DFT results

We ran r2SCAN on B substituting for Si at the Σ3 (111)[1-10] symmetric tilt grain boundary in diamond-cubic Si (substituting on the most open Si site, charge 0, one solute atom per 1.16 nm²) (remark: not checked against measurements; a carrier is delocalized, so it depends on the cell's size) and found that its segregation energy ΔE_seg from a bulk Si substitutional site (negative if bound) is 0.03 eV.